We ran HSE06 on r2SCAN geometries on a Zn atom (bonded to 5 O; to 6 O without the defect; 2.48 Å from the defect) at interstitial H (charge -1; as H on metal; nearest metals In at 1.9 Å, Zn at 1.9 Å, Zn at 2.5 Å, In at 3.2 Å and In at 3.3 Å) in a-InGaZnO4 cooled at a rate of 3 × 10¹² K/s (remark: such values missed their lab check; a learned potential made the glass; usually not the lowest form at this charge; includes a lasting rearrangement of the glass; the sign means little, as η is near 1) and found that its ⁶⁷Zn quadrupole coupling constant (C_Q) is -21.3 MHz.